First-principles data

## KBa3F6 (P-3m1), no spin
rev-vdW-DF2 results
cell volume per atom: 25.5 Å^3/atom